Simulation summary

| Crystal | Space group | System | Theory | Remark | Result | expt. |
|---|---|---|---|---|---|---|
| Mg2ScNi3 | P4/mmm | - | GGA-PBEsol | - | ΔH<sub>f</sub> -0.25 eV atom⁻¹ | - |
| Al<sub>3</sub>PAs<sub>2</sub> | Imm2, No. 44 | at a pressure of 4 GPa | HSE | - | computed direct band gap 2.210 eV | - |
| LiHIBr | Cm, No. 8 | - | r²SCAN | - | static relative permittivity 4.9 | - |
| WC-type zirconium monosulfide | - | -2% isotropic strain within the (10-10) plane | GGA-PBEsol | - | minimum optical phonon frequency ω<sub>min</sub> at the Γ point (imaginary modes negative) 338.4 cm⁻¹ | - |
| SbInSe<sub>3</sub> | R3c, No. 161 | - | vdW-DF | - | volume 31.1 Å^3/atom | - |
| PdTeSe | P2<sub>1</sub>/c, No. 14 | under uniaxial strain of +1.6% in the [010] direction, other dimensions fixed | v2-sregTM | - | density of electronic states g(E) within roughly 0.4 eV on either side of the Fermi level 0.540 states/eV per atom | - |
| GeClBr | C2/m, No. 12 | - | r2SCAN+rVV10 | without LO-TO splitting | highest optical phonon frequency at Γ 287 cm⁻¹ | - |
| MgCdZnO<sub>3</sub> | P6<sub>3</sub>mc, No. 186 | - | LDA | - | ΔH<sub>f</sub> -1.93 eV atom⁻¹ | - |
| baddeleyite-type titanium dioxide | P2<sub>1</sub>/c, No. 14 | - | GGA-PBEsol | - | minimum optical phonon frequency ω<sub>min</sub> at the Γ point (imaginary modes negative) 137.4 cm⁻¹; average lattice thermal conductivity at room temperature 10.61 W/(m K); orientation-averaged phonon thermal conductivity at room temperature for isotopically pure material 10.67 W/(m K) | TiO2 (P42/mnm): thermal conductivity = 8.4 W/(m K) (polycrystal, 300 K, sample density 4.175 g/cm3) |
| BaCuBiSe3 | P21/m | - | GGA-PBEsol | - | computed direct band gap 0.641 eV | - |
| NaLiSc2Se4 | I-4 | - | GGA-PBEsol | - | elastic constant C<sub>13</sub> 27.46 GPa; elastic constant C<sub>33</sub> 27.65 GPa; elastic constant C<sub>44</sub> 9.51 GPa; Hill-averaged Poisson ratio 0.408; polycrystalline longitudinal sound velocity 3.344 km/s; speed of sound (shear waves, polycrystal) 1.318 km/s | - |
| Bi3SbO2Te4 | Cm | - | BEEF-vdW | - | volume 30.9 Å^3/atom | - |
| V<sub>2</sub>Ir<sub>3</sub>Mg | P4/mmm, No. 123 | using the V<sub>2</sub>Ir<sub>3</sub>Al cell parameters | GGA-PBEsol | - | bulk resistivity × MFP, c direction 10.61 10⁻¹⁶ Ω m² | - |
| NbCoMo4 | Cmm2 | +2.4% biaxial strain in the (001) plane | r²SCAN | - | a-axis length 3.315 Å; b 4.421 Å; unit-cell parameter c 12.63 Å; density 9.614 g/cc; mean nearest-neighbour (NN) spacing 2.608 Å; shortest center-to-vertex distance in the Co coordination polyhedron 2.464 Å | - |
| HfTi<sub>2</sub>In | Pmmm, No. 47 | - | r²SCAN | - | density of electronic states g(E) within roughly 0.2 eV on either side of the Fermi level 1.235 states/eV per atom; mean Fermi velocity ⟨v<sub>F</sub>⟩ 2.297 10⁵ m/s; polarization-averaged intraband plasma energy 3.761 eV; bulk resistivity × MFP, directional mean 10.72 10⁻¹⁶ Ω m² | - |
| ZrAuAl | P6<sub>3</sub>/mmc, No. 194 | under uniaxial strain of -1.5% in the [11-20] direction | GGA-PBEsol | - | volume 18.0 Å^3/atom | - |